{"compound": "RbK2Mn2F7", "space_group": "I4/mmm", "method": "r2SCAN+U", "C11 [GPa]": 103, "C12 [GPa]": 29.5, "C13 [GPa]": 34.2, "C33 [GPa]": 96.7, "C44 [GPa]": 20.0, "C66 [GPa]": 22.2}
{"compound": "spinel MnRh2O4", "method": "r2SCAN+U", "C11 [GPa]": 242, "C12 [GPa]": 163, "C44 [GPa]": 59.8}
{"compound": "Hf4NiPt3", "space_group": "Pm", "method": "r2SCAN", "C44 [GPa]": 79.8, "C55 [GPa]": 35.5, "C66 [GPa]": 85.3, "C15 [GPa]": -1.6, "C25 [GPa]": 3.9, "C35 [GPa]": -5.5}
{"compound": "CrF3·9H2O", "space_group": "R3", "method": "r2SCAN+U+rVV10", "C11 [GPa]": 39.4, "C12 [GPa]": 27.0, "C13 [GPa]": 34.6, "C33 [GPa]": 53.7, "C44 [GPa]": 6.5, "C14 [GPa]": -1.6}
{"compound": "YHfPd6", "space_group": "P4/mmm", "method": "r2SCAN", "C11 [GPa]": 242, "C12 [GPa]": 124, "C13 [GPa]": 122, "C33 [GPa]": 238, "C44 [GPa]": 88.6, "C66 [GPa]": 93.0}
{"compound": "Y6AgTe5", "space_group": "C2/m", "method": "r2SCAN+rVV10", "C44 [GPa]": 50.4, "C55 [GPa]": 49.5, "C66 [GPa]": 35.5, "C15 [GPa]": -20.5, "C25 [GPa]": 20.4, "C35 [GPa]": -1.3}
{"compound": "Zr6CBi", "space_group": "R-3", "method": "r2SCAN", "C15 [GPa]": -5.8}
{"compound": "LaPd2O4", "space_group": "I41/a", "method": "r2SCAN", "C11 [GPa]": 173, "C12 [GPa]": 133, "C13 [GPa]": 123, "C33 [GPa]": 323, "C44 [GPa]": 53.7, "C66 [GPa]": 51.2}